First-principles data

When a surface Ir atom (bonded to 9 Ir, and to F of the adsorbate; 1.2 Å below the adsorbate-free surface's top heavy atom; one of 2 alike) beside intact adsorbed WF6 on Ir(111), with a quarter layer of O in fcc hollows (2×2) (coverage 0.98 per nm²) is calculated with r2SCAN+rVV10 (remark: partly dissociated, with a bond stretched by over 18%; a bond of the surface opens), the shortest Ir–Ir bond is 2.66 Å, the d_max(Ir–Ir) is 2.75 Å and the r(Ir_surf–F_ads) is 2.04 Å.